Computed values

the gas-phase dissociation GaCl3(AsH3) → GaCl2(AsH3) + Cl
functional: ωB97M-V//ωB97X-D3(BJ)
remark: not checked against measurements
D_0: 4.30 eV

gas-phase dissociation SiCpMe → SiCp + CH3
functional: ωB97M-V//ωB97X-D3(BJ)
remark: not checked against measurements
D_0: 3.02 eV

unimolecular decomposition of NiClBr(g) to NiCl(g) and Br(g)
functional: r²SCAN-D4//ωB97X-D3(BJ)
remark: not checked against measurements
D_0: 3.76 eV

gas-phase dissociation SiMe3(OPh) → SiMe2(OPh) + CH3
functional: r²SCAN-D4//ωB97X-D3(BJ)
remark: not checked against measurements
D_0: 3.66 eV